Computed values

clean Au(111), ordered monolayer of the phosphonic acid C8H19O3P (R-PO(OH)2 → RPO3H* + ½ H2, R = octyl), 3.43 molecules per nm², 1 per cell | optB88-vdW on rev-vdW-DF2 geometries (remark: not checked against measurements; noisy by about 0.05 eV; without the herringbone reconstruction) | bare-surface work function Φ0: 5.48 eV
wurtzite aluminum nitride, vacancy–Be defect pair (V_Al–Be_Al), net spin 1 μB at charge +1 and 0 μB at charge 0, in a metastable form at charge +1 | HISS (remark: the same atoms are lower as another defect; may be a broken-symmetry spin state; the spin is unsure; this method missed its lab check) | (0/+) level relative to the valence band maximum: 1.05 eV | (0/+) level's depth below the conduction band minimum: 5.57 eV
gas-phase reaction SiH3(NsBu2) + H2O → SiH2(NsBu2)(OH) + H2 | transition-state theory on ωB97M-V//PBE0-D3(BJ) (remark: not checked against measurements; the barrier from the reactants' complex may be much higher) | log10 of the pseudo-first-order rate constant in s⁻¹ at 100 Pa of co-reactant and 200 °C: -13.1 | log10 of the pseudo-first-order rate constant in s⁻¹ at 100 Pa of co-reactant and 300 °C: -10.6 | log10 of the pseudo-first-order rate constant in s⁻¹ at 100 Pa of co-reactant and 400 °C: -8.7
gas-phase dissociation TaF4(NHtBu)⁻ → TaF3(NHtBu)⁻ + F | ωB97M-V//ωB97X-D3(BJ) (remark: not checked against measurements) | 0 K dissociation energy: 5.64 eV
single Zn atom on freestanding 1H-WS2 monolayer with two adjacent S vacancies in the top S layer | HSE06+rVV10 on r2SCAN+rVV10 geometries (remark: the same calculation in r2SCAN+rVV10 missed its lab check) | binding energy at the global-minimum site with respect to the free atom, positive if bound: 0.83 eV | transition-state energy relative to the isolated atom, for passage through the sheet: 3.29 eV | energy of the lowest-energy site referenced to the adatom on the pristine sheet: -0.63 eV | transition-state energy of through-layer migration, adatom on the pristine layer as reference: 3.48 eV
tungsten carbide (P-6m2), Ni incorporated on the W sublattice (Ni_W) | optB86b-vdW on r2SCAN geometries (remark: not checked against measurements) | solution energy of Ni relative to bulk Ni and bulk W: 3.41 eV
one N atom replacing one O atom in amorphous In-Ga-Zn oxide (In:Ga:Zn atomic ratio 1:2:1), charge +1, as N bonded to an O, with O bonded to Zn at 1.92 Å, Ga at 2.10 Å, and N bonded to Ga at 1.88 Å, Ga at 1.90 Å, In at 2.11 Å | DFT (r2SCAN) (remark: a learned potential made the glass) | r(O–N): 1.502 Å | ω_max of the defect (harmonic, host fixed): 882 cm⁻¹ | net atomic charge of that O from Bader analysis: -0.85 e | net atomic charge of that N from Bader analysis: -0.98 e
amorphous In-Ga mixed oxide with a molar In-to-Ga ratio of 1:2, Ga atom (bonded to 4 O; to 5 O without the defect; 2.25 Å from the defect) at an O vacancy holding one H (charge -1; as H on metal; the missing O was bonded to 4 Ga; nearest metals Ga at 1.7 Å, Ga at 2.0 Å, Ga at 2.2 Å, Ga at 2.2 Å and Ga at 3.3 Å) | LAK on r2SCAN geometries (remark: such values missed their lab check; a learned potential made the glass; it may ionize in a larger cell; metals trap two of the electrons, and in HSE06 such forms are almost never as stable as charge +1) | quadrupole interaction constant C_Q of the ⁷¹Ga nucleus: 19.6 MHz
α-Al2O3 (R-3c), C on O's site, charge +1, spin 1/2, about C1 symmetry, nucleus: O with 4 Al at 1.84 to 2.17 Å, 2.51 Å from the atom with the most spin | r2SCAN on HSE06 geometries (remark: this charge is never the stable one; in a test radical the isotropic part was over 25% off the all-electron value) | a_iso(¹⁷O): -33.7 MHz | electron–nuclear dipolar coupling constant T for ¹⁷O (A∥ = A_iso + 2T): -10.0 MHz
amorphous InGaZnO4, O atom (bonded to 1 In, 1 Ga and 1 Zn; 3.14 Å from the defect) at interstitial H (charge +1; as a hydroxyl; nearest metals Ga at 2.3 Å, In at 2.7 Å, In at 2.8 Å, Ga at 2.8 Å and In at 3.0 Å) | DFT (r2SCAN) (remark: such values missed their lab check; a learned potential made the glass) | C_Q (e²qQ/h) of ¹⁷O: 4.43 MHz | asymmetry parameter η of the electric field gradient tensor: 0.56
isolated neutral Ag–Ta atom pair, lowest electronic state found, head-on collision, by centre-of-mass energy | scalar-relativistic ωB97M-V (remark: not checked against measurements) | classical turning point at 300 eV: 0.958 Å | classical turning point at 1000 eV: 0.726 Å | classical turning point at 3000 eV: 0.535 Å
Pca2₁ HfO2 with 3.12% Ca on cation sites, compensated by vacancies on 1.56% of O sites, stress-free, one quasi-random Hf31CaO63 cell, uniform polarization reversal with the polar and spacer layers swapping roles | DFT-PBEsol (remark: not checked against measurements) | relative energy of the reversed state (initial state = 0, dopants not redistributed): 18.1 meV per formula unit | spontaneous polarization Ps (half the switched charge along c): 50.4 μC cm⁻²
Ni(acac)2 on Ni(111), acac: acetylacetonate | rev-vdW-DF2 (remark: this method missed its lab check) | ΔE_ads (negative for stable adsorption): -2.17 eV | formation energy referenced to solid Ni and gas-phase CH4, H2O and H2: 8.97 eV
Mo(C6H6)2 adsorbed on OH-terminated 4H-SiC(0001), with one OH on each top Si atom, coverage 1.02 per nm², intact | r2SCAN+rVV10 (remark: not checked against measurements; the gap nearly closes, so it's sensitive to the cell and method; an idealized termination) | binding energy to the surface (negative if bound): -0.57 eV
4-layer stack of BN in Ab Ca Ac Ca stacking, sites lettered from the bottom, anions in capitals | rev-vdW-DF2 (remark: not checked against measurements) | unit-cell parameter frozen at the single-layer value: 2.509 Å | interlayer binding energy Eb per interface: 21.06 meV/Å^2 | ΔV (top vacuum − bottom vacuum): -138.1 mV | P_2D (out of plane, positive upward): -1.223 pC/m
unsupported 8-cation-layer slab model of the (110) surface of cubic fluorite CeO2 (Fm-3m), at -2% biaxial strain, bare | r2SCAN+rVV10 (remark: not checked against measurements; the k-mesh can miss a band edge) | χ (bulk CBM, two-surface average): 3.21 eV
Re2Al (I4/mmm), Al self-interstitial (Al_i) | r2SCAN + dilute-defect thermodynamics (remark: not checked against measurements; a host atom left its site as it relaxed) | effective energy of formation of the defect at low temperature, stoichiometric crystal: 7.58 eV
the reaction SiH2OC(CH3)(CHC(CH3)(O))* → acac* + SiH2* on Si-terminated MnP-type RhSi(011) (axes b < a < c), acac: acetylacetonate | RPBE//rev-vdW-DF2 | forward barrier Ea,fwd, referenced to the adsorbed reactant: 0.94 eV
gas-phase dissociation HfF4(OMe2)⁺ (in loosely held pieces) → HfF4 + Me2O⁺ | ωB97M-V//ωB97X-D3(BJ) (remark: not checked against measurements) | 0 K dissociation energy: 0.26 eV
near-interface N dangling bond back-bonded to two Si and one Ga for Si3N4 on polar GaN faces, 1.5 Å into the amorphous Si3N4 from interface 1, the Ga face, (0001), of GaN against Si3N4, total charge 0, reaction: N-H → bare N + H on a nearby anion | r2SCAN + transition-state theory with a kT/h prefactor (remark: one path at one site in one model; not checked against measurements) | decadic logarithm of the forward rate constant in 1/s, corrected for zero-point energy, at 125 °C: 10.1 | decadic logarithm of the forward rate constant in 1/s, corrected for zero-point energy, at 400 °C: 11.5
Al2O3 on (0001) Al0.25Ga0.75N, O atom (bonded to 3 Al at 1.77 to 2.01 Å; 4.5 Å from the defect's centre; 5.1 Å into the amorphous Al2O3 from the interface at the N face (000-1) of Al0.25Ga0.75N) at an O vacancy (charge +2; 3.2 Å into the amorphous Al2O3 from the interface at the N face (000-1) of Al0.25Ga0.75N) in a stack | PBEsol ΔSCF on HSE06 geometries (remark: atoms' shifts narrowly missed their lab check; one small model of the interface; the glass has partly ordered; includes a wider rearrangement of the stack; atoms move off their sites) | O 1s binding energy shift relative to the average inside the defect-free amorphous Al2O3: -0.29 eV | oxygen 1s chemical shift excluding final-state screening, referred to the average photoemission line inside the amorphous Al2O3 film without the defect: -0.19 eV | core-hole relaxation contribution to the O 1s chemical shift vs. the defect-free a-Al2O3 interior average: -0.10 eV
Cu2O(100) with a bridging OH density of 5.6 nm⁻², as a model of the native oxide on Cu, reaction O-H* + MoOCl4 → O-MoOCl3* + HCl, 1.43 nm² cell, gas at 10 Pa | transition-state theory on HSE06-D3(BJ)//r2SCAN+rVV10 (remark: r2SCAN+rVV10 missed its lab check on sticking probabilities; a spin crossing wasn't calculated; an electron probably moves on adsorption; its electronic state is in doubt; with estimated vibrations) | Arrhenius activation energy at 250 °C, relative to the adsorbed state: 0.66 eV | log10 of the rate constant from the adsorbed state in s⁻¹ at 250 °C: 6.2
clean Mo(110), O atom (bonded to H and C, and to Mo of the surface) of intact adsorbed HCOOH, coverage 0.89 per nm² | PBEsol ΔSCF on r2SCAN+rVV10 geometries | O 1s binding energy (referenced to the Fermi level, calibrated to one measured line): 533.25 eV
SiF2 on Si-terminated Mo5Si3(110) | rev-vdW-DF2 | ΔE_ZPE upon adsorption: 0.05 eV | total net Bader charge summed over the adsorbate atoms: -0.18 e | ΔΦ_ads at an area of 1.01 nm² per adsorbate: 0.50 eV | largest harmonic frequency of the adsorbed species: 828 cm⁻¹
a-SiO2 with OH coverage of 4.1 nm⁻², C atom (in C8H18MoN2; bonded to N and 3 C; C-N 1.45 Å, C-C 1.53 Å) of the adsorbed product of the step O-H* + O-Mo(NtBu)2(NMe2)* → (O)2Mo(NtBu)2* + HNMe2 (earlier: Mo(NtBu)2(NMe2)2 binds at O-H and loses NMe2 as HNMe2), coverage 0.69 per nm² | r2SCAN ΔSCF on r2SCAN+rVV10 geometries (remark: its lab check passed, but had no case like this; one small patch, and a learned potential made the glass; the surface is metastable, as it has a lower form; the product may have lower forms) | BE(C 1s) relative to E_vac of the surface prior to adsorption (single-line experimental calibration): 291.19 eV
Pca2₁ HfO2 with 12.5% Sm on cation sites, compensated by vacancies on 3.12% of O sites, stress-free, one quasi-random Hf28Sm4O62 cell, uniform polarization reversal with the polar and spacer layers swapping roles | HSE06 on r2SCAN+rVV10 geometries (remark: not checked against measurements) | ΔEsw (switching barrier): 47.2 meV per formula unit
the 180° domain wall on (31-40) in wurtzite GaN, an IDB* with a kink every 3½ cells, whose step moves those kinks, at -1% biaxial strain across the polar axis | r2SCAN+rVV10 | lav(Ga), domain interior: 1.934 Å | average gallium bond length at the domain wall: 1.927 Å | mean bond length lav of Ga at the top of the barrier to domain-wall motion: 1.925 Å
the reaction Ir(acac)3* → Ir(CH3C(O)CHC(CH2)O)(acac)2* + H* on Si-terminated IrSi(011) (axes b < a < c), acac: acetylacetonate | rev-vdW-DF2 (remark: the barrier may be too low, as DFT didn't follow the whole path) | length of the breaking C-H bond in the transition state: 1.83 Å | modulus of the imaginary harmonic frequency of the transition structure on a rigid slab: 179 cm⁻¹ | q_Bader(ads) at the TS: -1.33 e | ZPE(TS) − ZPE(reactant state): -0.18 eV
clean Cu(111), reaction Mo(MeCp)(CO)2(NO) → O* + C8H7MoNO2* (Mo(MeCp)(CO)2(NO) = dicarbonyl(methylcyclopentadienyl)(nitrosyl)molybdenum), 0.88 nm² cell | r2SCAN+rVV10 | q_Bader of the reacting Cu atom at the transition state: 0.28 e | q_Bader of the reacting N atom at the transition state: -0.78 e | q_Bader of the reacting O atom at the transition state: -0.80 e
isolated neutral Be–Zn atom pair, lowest electronic state found, relative to the separate atoms | scalar-relativistic LDA (remark: not checked against measurements) | potential energy of interaction with the atoms 0.1 Å apart: 8508.8 eV | potential energy of interaction with the atoms 0.125 Å apart: 5925.7 eV | potential energy of interaction with the atoms 0.15 Å apart: 4309.2 eV | potential energy of interaction with the atoms 0.2 Å apart: 2457.5 eV | potential energy of interaction with the atoms 0.25 Å apart: 1508.0 eV | potential energy of interaction with the atoms 0.3 Å apart: 985.5 eV
Mo(PF3) on β-Mo2N(001) with both Mo and N atoms in the terminating layer | optB88-vdW//rev-vdW-DF2 (remark: the same calculation in rev-vdW-DF2 missed its lab check) | formation energy referenced to solid Mo and gas-phase HF, PH3 and H2: -1.05 eV
gaseous CHI⁺, doublet, cation of: iodomethylene | ωB97X-D3(BJ) | harmonic frequency 1 of 3 (lowest to highest): 744 cm⁻¹ | harmonic frequency 2 of 3 (lowest to highest): 850 cm⁻¹ | harmonic frequency 3 of 3 (lowest to highest): 3168 cm⁻¹